Computed values

LiN₃ (I4/mcm, #140)
functional: DFT (r2SCAN)
mass per unit volume: 1.931 g/cm^3
avg. NN distance rNN: 1.504 angstrom
a-axis length: 5.435 angstrom
unit-cell parameter c: 5.702 angstrom
average distance from the Li site to its 8 nearest neighbors: 2.508 angstrom
experimental value: LiN3 (monoclinic, C2/m): density 1.83 g/cm³